First-principles data

| crystal | symmetry | functional | remark | formation energy [eV/atom] |
|---|---|---|---|---|
| Na₃WO₄ | I4̄2m | r2SCAN meta-GGA | doubtful: a missing or small moment may come from starting with too little spin, or none | -2.00 |
| TaMn₂Ga | P4/mmm | r2SCAN meta-GGA | doubtful: the run may have ended in a false, metastable or unconverged electronic or spin state | -0.14 |
| Cu₇Ag | P6̄m2 | OFR2 | doubtful: it includes the strain energy of another functional's geometry | 0.07 |
| Ti₆Fe₅Al | Immm | DFT (PBEsol) | - | -0.40 |
| HgGa2Te2Se2 | P1 | PBEsol+D3 | doubtful: it includes the strain energy of another functional's geometry | -0.36 |
| ZrTiN₂ | C2 | mBEEF | doubtful: it includes the strain energy of another functional's geometry | -1.78 |
| BaW₂O₄ | I4₁/amd | DFT (PBEsol) | - | -1.56 |
| In₃AlN₃Sb | P3m1 | DFT-LDA | doubtful: it includes the strain energy of another functional's geometry | -0.34 |